Simulation summary

PdGe2 (Pnnm, no. 58); r2SCAN meta-GGA; imaginary part of the dielectric constant due to interband transitions at 0.5 eV 32; imaginary part of the dielectric constant due to interband transitions at 0.75 eV 23; imaginary part of the dielectric constant due to interband transitions at 1 eV 24; imaginary part of the dielectric constant due to interband transitions at 1.25 eV 28; imaginary part of the dielectric constant due to interband transitions at 1.5 eV 23; imaginary part of the dielectric constant due to interband transitions at 2 eV 20
Mn2HfSe6 (C2/m); r²SCAN+rVV10; number of electrons in occupied 3d states per Mn atom 5.3; occupied Mn 3d band centre relative to the VBM -3.79 eV; number of electrons in occupied 5d states per Hf atom 2.7; number of electrons in occupied 4p states per Se atom 4.5; occupied Se 4p band centre relative to the VBM -3.19 eV
Mn2V2O7 (P21/c); r²SCAN+U; G 34.6 GPa; elastic modulus (E) 91.4 GPa; Poisson's ratio 0.32; calculated density 3.85 g cm⁻³; bulk modulus B 81.9 GPa; universal elastic anisotropy index 0.35; vs measured: Mn2V2O7 (thortveitite type, C2/m): density 3.8 g/cm³ (X-ray)
C9H10N2O5 (P-1); r²SCAN+rVV10; C45 0.4 GPa; C46 1.1 GPa; C56 0.7 GPa
BaAu2GaAl (I-4m2, no. 119); r2SCAN meta-GGA; electric field gradient Vzz at Ba 4.00 ×10²¹ V/m²; EFG asymmetry parameter η at the Ba site 0.00; magnitude of e²qQ/h at the Ba site 22.8 MHz; highest-frequency Ba NQR line 11.4 MHz; electric field gradient Vzz at Ga -1.84 ×10²¹ V/m²; EFG asymmetry parameter η at the Ga site 0.00
Rb3Cr2Br9 (P63/mmc, no. 194); r²SCAN+U+rVV10; energy above hull (E_hull) 0.0 meV/atom; calculated density 4.21 g cm⁻³
Y2Te4O11 (C2/c, no. 15); r²SCAN shifted to the HSE06 gap; direct absorption edge (α = 1 μm⁻¹) 4.74 eV; calculated absorption onset relative to the band gap 0.10 eV; direct absorption edge (α = 10 μm⁻¹) 4.86 eV; linear absorption coefficient (direct transitions, 589 nm) 0.00 per μm; ideal solar cell efficiency η (thickness L = 0.5 μm, direct absorption) 0.0 %
Sr2CoReO6 (P21/c, no. 14); r²SCAN+U; G 57.9 GPa; elastic modulus (E) 154 GPa; Poisson's ratio 0.33; calculated density 6.93 g cm⁻³; bulk modulus B 148 GPa; universal elastic anisotropy index 0.26
Ba3BiTe2O9 (P-3m1); r2SCAN meta-GGA; Ba 5d PDOS at EF (states/eV/Ba atom) 0.008; Bi 6s PDOS at EF (states/eV/Bi atom) 0.017; Bi 6p PDOS at EF (states/eV/Bi atom) 0.17; Te 5s PDOS at EF (states/eV/Te atom) 0.17; Te 5p PDOS at EF (states/eV/Te atom) 0.072; O 2p PDOS at EF (states/eV/O atom) 0.076
V2OF5 (P1); HSE06 hybrid DFT; calculated band gap Eg 2.90 eV
K2Co(H2P2O7)2·2H2O (P-1, no. 2); r²SCAN+U; average Bader charge of K 0.91 e; average Bader charge of Co 1.50 e; average Bader charge of H 0.66 e; average Bader charge of P 3.87 e; average Bader charge of O -1.50 e
Ba2Ta6O15(TeO3)2 (C2/m, no. 12); r2SCAN meta-GGA; ∂Eg/∂p 22.2 meV/GPa; calculated band gap volume deformation potential -3.13 eV; calculated direct-gap volume deformation potential aV -3.61 eV; bulk modulus B 141 GPa